First-principles data

HfZrTi2O8 [P2] | TPSS (remark: doubtful: it includes the strain energy of another functional's geometry) | energy of mixing ΔE_mix (reference states: HfTiO4 and ZrTiO4, both in space group P2/c) 0.136 meV per atom